Calculated properties

When Ag2GeAsSe4 (P1) is calculated with DFT-r2SCAN, the ⟨ε_2^inter⟩ (800–2500 nm) is 11.
We ran DFT-r2SCAN on CrYSi2 (#63) (remark: metallic, and in good metals electrons carry most of the heat) and found that its Pugh's ratio B/G is 1.49, its longitudinal speed of sound is 6.37 km s⁻¹, its transverse wave speed c_T is 3.79 km s⁻¹, its average sound speed v_avg is 4.20 km s⁻¹, its Debye temperature T_D is 479 K and its lower limit of lattice thermal conductivity is 1.1 W/(m·K).
When AlKTe2 (#15) is calculated with r²SCAN+rVV10, the average net Bader charge per K atom is 0.82 e, the average net Bader charge per Al atom is 2.02 e and the average net Bader charge per Te atom is -1.42 e.
We ran DFT-r2SCAN on AgPd3Y2Ge4 (#115) and found that its free-carrier plasma frequency is 5.22 eV, its √⟨v_F²⟩ is 7.18 ×10⁵ m/s, its ρλ is 13.4 ×10⁻¹⁶ Ω m², its lowest plasma frequency ω_p is 4.76 eV, its max. plasma freq. is 5.43 eV and its resistivity–mean free path product along the best axis is 12.3 ×10⁻¹⁶ Ω m².
We ran DFT-r2SCAN on Ca4Sn2N (I41/amd) and found that its average volume of calcium atoms by Bader partitioning is 14.9 Å³, its average volume of tin atoms by Bader partitioning is 46.2 Å³ and its average volume of nitrogen atoms by Bader partitioning is 19.9 Å³.
We ran DFT-r2SCAN on FeTi2P (#11) and found that its average volume of titanium atoms by Bader partitioning is 10.4 Å³, its average volume of iron atoms by Bader partitioning is 16.5 Å³ and its average volume of phosphorus atoms by Bader partitioning is 19.3 Å³.
We ran DFT-r2SCAN on LaPd2 (P6/mmm) and found that its formation energy from the elements is -0.77 eV atom⁻¹.
When Ti2ScS4 (#12) is calculated with DFT-r2SCAN, the average net Bader charge per Sc atom is 1.76 e, the average net Bader charge per Ti atom is 1.64 e and the average net Bader charge per S atom is -1.26 e.
We ran r²SCAN shifted to the HSE06 gap on SrCu2GeS4 (P3221) and found that its computed onset energy in excess of the band gap E_g is 0.10 eV, its absorption threshold for vertical transitions at α = 10 μm⁻¹ is 3.03 eV, its optical absorption coefficient for vertical transitions at a wavelength of 589 nm is 0.00 per μm and its ideal PCE at 0.5 μm absorber thickness (direct transitions only) is 11.8 %.
We ran DFT-r2SCAN on PuSrBaO6 (#149) and found that its effective mass of electrons along the crystallographic c axis is 38 m_0.
We ran r²SCAN+U+rVV10 on FeSb(PO4)2 (P21/m) and found that its magnetic moment is 0.00 μB per atom.
When MoV2Nb (#51) is calculated with DFT-r2SCAN, the occupation n_4d per Nb atom is 4.3, the Nb 4d-band center vs. E_F (occupied states) is -2.16 eV, the occupation n_3d per V atom is 3.9, the V 3d-band center vs. E_F (occupied states) is -1.33 eV, the occupation n_4d per Mo atom is 5.3 and the Mo 4d-band center vs. E_F (occupied states) is -2.21 eV.
When Sn4In3 (#139) is calculated with DFT-r2SCAN, the calculated density is 7.19 g cm⁻³.
When C11H18N2O2 (#2) is calculated with r²SCAN+rVV10, the convex hull distance ΔE_hull is 93 meV/atom, the atomisation energy per atom is 4.58 eV atom⁻¹ and the calculated density is 1.34 g cm⁻³.
We ran DFT-r2SCAN on AlIrCoZr (#216) and found that its occupation n_4d per Zr atom is 3.1, its Zr 4d-band center vs. E_F (occupied states) is -3.11 eV, its occupation n_3d per Co atom is 7.8, its Co 3d-band center vs. E_F (occupied states) is -2.16 eV, its occupation n_5d per Ir atom is 8.0 and its Ir 5d-band center vs. E_F (occupied states) is -3.33 eV.
We ran r²SCAN shifted to the HSE06 gap on lithium tetrachlorogallate (#14) and found that its absorption threshold for vertical transitions at α = 1 μm⁻¹ is 6.10 eV, its computed onset energy in excess of the band gap E_g is 0.05 eV, its absorption threshold for vertical transitions at α = 10 μm⁻¹ is 6.56 eV, its optical absorption coefficient for vertical transitions at a wavelength of 589 nm is 0.00 per μm and its ideal PCE at 0.5 μm absorber thickness (direct transitions only) is 0.0 %.
When In9YLa2 (#123) is calculated with DFT-r2SCAN, the ⟨ε_2^inter⟩ (800–2500 nm) is 39.
We ran DFT-r2SCAN on Cu3Ca2Ge2 (#12) and found that its real relative permittivity (n² − k²) at 633 nm is -5.0 and its ε_2 at 633 nm is 17.
When MnCo3Cu2O8 (#212) is calculated with r²SCAN+U (remark: One compound that might be among its lowest competing phases, Cu5Co19O32 (structure by analogy, space group R3m, with 56 atoms in its primitive cell), went uncalculated, so the energy above the hull may be too low), the convex hull distance ΔE_hull is 33 meV/atom.
When KTl2VF6 (P21/c) is calculated with r²SCAN+U, the hole effective mass at 12° from the a axis is 10 m_0 and the m* of holes at 12° from the normal to (001) is 36 m_0.
When Hf3Ag2 (I4/mmm) is calculated with DFT-r2SCAN, the average net Bader charge per Hf atom is 0.50 e and the average net Bader charge per Ag atom is -0.75 e.
When SnGaPd2Sr (#129) is calculated with DFT-r2SCAN, the hyperbolic bandwidth is 0.00 eV and the ⟨ε_2^inter⟩ (800–2500 nm) is 35.
When AuAsTe (Pca21) is calculated with DFT-HSE06, the computed band gap is 0.69 eV.
When Sn2HfF8 (#12) is calculated with DFT-HSE06, the computed band gap is 5.06 eV.